Computed values

HSE06 on r2SCAN geometries gives an O atom (bonded to 2 In and 2 Ga; to 2 In and 1 Ga without the defect; 3.62 Å from the defect) at interstitial H (charge +1; as a hydroxyl; nearest metals Ga at 2.4 Å, In at 2.6 Å, Ga at 2.9 Å, In at 2.9 Å and In at 3.1 Å) in a-InGaO (In:Ga = 2:1) (remark: such values missed their lab check; a learned potential made the glass) a ¹⁷O quadrupolar coupling constant C_Q of -3.75 MHz.
RPBE//rev-vdW-DF2 gives CH<sub>3</sub>OH* → CH<sub>3</sub>O* + H* on Ru(0001) precovered with 2.9 CH<sub>2</sub>CHCH<sub>2</sub>/nm² (1.02 nm² cell) a transition-state energy relative to the adsorbed reactant of 0.96 eV and a reverse barrier referenced to the products adsorbed separately of 1.07 eV.
r2SCAN on r2SCAN+rVV10 geometries predicts that a C atom (in C2H5Zn; bonded to 3 H and C) of the adsorbed product of the step O-H* + ZnEt2 → O-ZnEt* + C2H6 on hydroxylated hexagonal La<sub>2</sub>O<sub>3</sub>(0001) (10.0 OH/nm²) (coverage 0.83 per nm²) (remark: one of several forms of this termination; the surface is metastable, as it has a lower form; the product may have lower forms) has an atoms-in-molecules (AIM) charge on C in the ground state of 0.04 e.
PBEsol on HSE06 geometries predicts that the magnesium–nitrogen complex (Mg<sub>Si</sub>–N<sub>C</sub>) in 4H-SiC (4H polytype, charge 0, spin 1/2, on the hexagonal site of C and the quasi-cubic site of Si, about C1 symmetry, nucleus: Si with 4 C at 1.85 to 1.88 Å, 1.85 Å from the atom with the most spin, mean of 2 alike) (remark: the isotropic part lacks core polarization) has a ²⁹Si isotropic hyperfine coupling constant of 15.7 MHz and an axial spin-dipolar term b of the ²⁹Si A-tensor (A∥ = a<sub>iso</sub> + 2b) of -0.54 MHz.
rev-vdW-DF2 gives solid Bi(C3H5O)3 (C3H5O has SMILES C=CC[O-]) (molecules joined by long bonds, space group P-1, 8 formula units per primitive cell, an ordered model of a disordered crystal) (remark: this method missed its lab check on differences between like compounds; this functional's sublimation energies depend on the pseudopotentials) a static energy of sublimation ΔE<sub>sub</sub>, phonons and molecular vibrations excluded of 166.0 kJ mol⁻¹, an enthalpy of sublimation at 298 K, estimated as the static sublimation energy minus 2RT of 161.1 kJ mol⁻¹, a static sublimation energy without molecular relaxation of 246.1 kJ mol⁻¹ and a monomer relaxation energy E(optimized) − E(crystal geometry) of -80.1 kJ mol⁻¹.
r2SCAN+rVV10 predicts that an isolated Ag adatom on W(110) under 3% biaxial tensile strain has a d<sub>TS</sub>(ad–W), shortest, lowest-barrier hop of 2.69 angstrom, a height h at the TS of the most favorable hop, above the top atom of the clean surface of 2.25 angstrom, a Bader charge at the transition state of the lowest-barrier hop of -0.19 e and a size of the adatom's Hirshfeld spin moment at the activated state of the easiest hop of 0.00 μB.
harmonic transition-state theory on r2SCAN+rVV10//rev-vdW-DF2 gives the reaction CH3CHO* → CH3CO* + H* on Pt(111) (remark: the same calculation in rev-vdW-DF2 missed its lab check on barriers) a log10 k<sub>f</sub>(200 °C) in s⁻¹ of 11.9, a log10 k<sub>f</sub>(300 °C) in s⁻¹ of 12.1, a log10 k<sub>f</sub>(400 °C) in s⁻¹ of 12.2, a log10 of the reverse rate constant in s⁻¹ at 300 °C, per site at unit coverages of 1.7 and a log10 of the probability of reaction per surface impingement from the gas at 300 °C of 0.0.
r2SCAN predicts that substitutional iridium on the indium site (Ir<sub>In</sub>) in ordered In<sub>0.125</sub>Al<sub>0.875</sub>N (space group Cm) (an ordered alloy) has a nearest-neighbour distance d<sub>NN</sub> of Ir (neighbour: N), charge +2 of 1.93 angstrom, a displacement of Ir from the lattice site in charge state +2 of 0.12 angstrom, a nearest-neighbour distance d<sub>NN</sub> of Ir (neighbour: N), charge +1 of 1.97 angstrom, a displacement of Ir from the lattice site in charge state +1 of 0.17 angstrom, a nearest-neighbour distance d<sub>NN</sub> of Ir (neighbour: N), charge 0 of 2.02 angstrom and a displacement of Ir from the lattice site in charge state 0 of 0.12 angstrom.
PBEsol gives zb-GaN:Mg,Ge with Mg on 25% and Ge on 25% of cation sites (stress-free, one quasi-random Ga24Mg12Ge12N48 cell) (remark: not checked against measurements) a relative energy with respect to the wurtzite phase of 22.1 meV per formula unit.
HISS predicts that a germanium vacancy (V_Ge) in the vicinity of the Ge(001)-GeO<sub>2</sub> interface (2.1 Å into the Ge from interface 1, at a site bonded to 4 Ge) (remark: one site in one model; one charge is only metastable; includes a wider rearrangement of the stack; its rebonding leaves an atom further out short of a bond; not converged with the cell's size; the same calculation in HSE06 missed its lab check) has a -3/-4 CTL with respect to the VBM of Ge of 0.94 eV.
r2SCAN molecular dynamics predicts that the recoil ejection of Si(OH)2 from the surface of Si<sub>0.5</sub>Ge<sub>0.5</sub>(100)-(2×1) with one H on each dimer atom, then O added at 13.1 per nm² (kick along the outward normal to the group Si(OH)2 as a whole, which has 2 Si-O bonds to the surface and whose Si lies 1.80 Å below the highest atom, 1.22 nm² cell at 0 K, one trajectory after a recoil of 12.34 eV, the departing fragment being the kicked atoms with any ligands that hung on them, less any that have broken away) has a force opposing the fragment's departure at 8.46 fs of 7.58 eV/Å, a force opposing the fragment's departure at 19.42 fs of 8.81 eV/Å, a force opposing the fragment's departure at 34.04 fs of 2.41 eV/Å, a force opposing the fragment's departure at 57.27 fs of 2.87 eV/Å and a force opposing the fragment's departure at 102.44 fs of 1.73 eV/Å.
TASK on r2SCAN geometries predicts that As-substituted diamond (Fd-3m, As/(As+C) = 0.781%, As content 1.4×10²¹ cm⁻³) (periodic array of neutral dopants, at the undoped r2SCAN lattice, no spin-orbit coupling) (remark: not checked against measurements) has a band velocity renormalization v/v<sub>undoped</sub> at the Fermi surface (corrected for Brillouin-zone folding) of 1, a spectral weight retained by the unfolded band at E<sub>F</sub> of 87 %, an As contribution to the band at the Fermi level of 6.7 % and a Fermi-surface band character from the original atom on the dopant site, before substitution of 0.8 %.
HSE06 gives a substitutional tungsten atom (W<sub>Ge</sub>) in diamond-cubic Ge (at the measured lattice, charge -1, spin 1/2, about D2d symmetry, nucleus: Ge with 4 Ge at 2.45 Å, 6.18 Å from the atom with the most spin, mean of 8 alike) (remark: the isotropic part lacks core polarization) a ⁷³Ge hyperfine principal value A<sub>1</sub> (ordered by increasing magnitude) of 0.54 MHz, a ⁷³Ge hyperfine principal value A<sub>2</sub> (ordered by magnitude) of 0.55 MHz and a largest-magnitude principal value of the ⁷³Ge hyperfine tensor of 0.73 MHz.
G0W0@ωB97X-D3(BJ)//ωB97X-D3(BJ) gives gaseous c-C5F8 (name: octafluorocyclopentene) an electron binding energy of occupied level 7, numbered downward from the highest with degenerate levels taken together of 16.9 eV, an electron binding energy of occupied level 8, numbered downward from the highest with degenerate levels taken together of 17.4 eV, an electron binding energy of occupied level 9, numbered downward from the highest with degenerate levels taken together of 17.8 eV, an electron binding energy of occupied level 10, numbered downward from the highest with degenerate levels taken together of 18.4 eV, an electron binding energy of occupied level 11, numbered downward from the highest with degenerate levels taken together of 19.7 eV and an electron binding energy of occupied level 12, numbered downward from the highest with degenerate levels taken together of 20.0 eV.
ωB97M-V/C-PCM//B3LYP-D4 predicts that the Si-O bond cleavage of cluster Si(CH<sub>2</sub>CH<sub>2</sub>CF<sub>3</sub>)(OH)<sub>2</sub>-OSiH<sub>3</sub> (modelling a low-k film or a silane monolayer) by aqueous H<sub>3</sub>PO<sub>4</sub> (3 further explicit waters, etchant at 1 mol/L, a second alternative to the lowest path found, associative path) (remark: this method missed its lab check) has an activation free energy at 25 °C (largest rise from the reactants or any earlier minimum) of 92.6 kJ mol⁻¹.
HSE06 gives substitutional vanadium on the silicon site in β-Si<sub>3</sub>N<sub>4</sub> (charge -2, spin 3/2, about Cs symmetry, nucleus: Si with 4 N at 1.66 to 1.75 Å, 3.18 Å from the atom with the most spin, mean of 2 alike) (remark: the isotropic part lacks core polarization) a ²⁹Si isotropic hyperfine coupling constant of -14.8 MHz and an axial spin-dipolar term b of the ²⁹Si A-tensor (A∥ = a<sub>iso</sub> + 2b) of -0.70 MHz.
r2SCAN predicts that cleavage on the (10-11) plane of TaN (space group P-6m2) (WC-type structure, cut between atomic planes 1.59 Å apart, with Ta outermost on one side and N on the other) has an areal density of broken bonds of 26.6 per nm² and a P-wave modulus perpendicular to the plane of 702 GPa.
HSE06 predicts that substitutional strontium on the indium site (Sr<sub>In</sub>) in GaInZnO<sub>4</sub> (space group R3m) (remark: not checked against measurements) has a most positive stable charge of 1 e.
binary-encounter-Bethe (BEB) theory on Hartree-Fock orbitals with an ωB97M-V threshold predicts that gaseous CrBr (name: chromium monobromide) (remark: not checked against measurements) has an electron energy at which the ionization cross section peaks of 65 eV.
r2SCAN+rVV10 predicts that an interfacial Si dangling bond with two Si and one Ge neighbours at HfO<sub>2</sub>/SiO<sub>2</sub> on Si<sub>0.75</sub>Ge<sub>0.25</sub>(001) coherently strained to Si (0.4 Å into the Si0.75Ge0.25 from interface 1, the upper (001) face of Si0.75Ge0.25 against SiO2, total charge 0, reaction: Si-H + HF → Si-F + H2) (remark: one path at one site in one model; not checked against measurements) has an initial-state energy relative to the isolated neutral passivated site and gas-phase HF of -1.14 eV, a ΔE<sub>TS</sub> relative to a lone neutral passivated DB and HF gas of 1.07 eV, a ΔE of the final state (reference: passivated site alone at q = 0 and free HF) of -1.39 eV and a reaction energy from isolated reactants to isolated products of -1.03 eV.
HSE06 ΔSCF on r2SCAN+rVV10 geometries gives a surface Zn atom (bonded to 4 O, and to O of the adsorbate; 1.4 Å below the adsorbate-free surface's top heavy atom) beside reacted acetic acid (split into C2H3O2 (on Zn) and H (on O)) on hydroxylated wurtzite ZnO(10-10) with 3.0 on-top OH, 3.0 μ-OH and 3.0 H<sub>2</sub>O per square nanometre (coverage 0.75 per nm²) (remark: other products may be lower) a Zn 2p3/2 chemical shift referenced to the substrate's own Zn 2p3/2 line of 0.44 eV.
PBEsol predicts that diffusion of the Si vacancy along the coincidence interface of Si-terminated CoSi2(111) with N-terminated wurtzite AlN(000-1) (matched at 9:13 surface cells, rotated by 13.9°, AlN strained by 0.7% and 0.7%) (remark: the same calculation in r2SCAN missed its lab check; an idealized interface) has a segregation energy relative to the same defect in bulk CoSi<sub>2</sub> (negative = favourable) of -1.76 eV.
optB88-vdW//rev-vdW-DF2 gives the loss of one N atom from adsorbed CCHN to the Co/Si-terminated CoSi<sub>2</sub>(110) surface, leaving CHC* and N* (remark: the same calculation in rev-vdW-DF2 missed its lab check) a transition-state energy relative to the adsorbed reactant of 1.05 eV.
r2SCAN on HSE06 geometries predicts that S on C's site next to Si on C's site in C (space group Fd-3m) (charge -1, spin 1/2, about Cs symmetry, nucleus: C with 3 C at 1.45 to 1.53 Å and 1 S at 1.72 Å, 2.98 Å from the atom with the most spin, mean of 2 alike) has a spin density integrated over the atom's Voronoi cell of 0.021 electrons.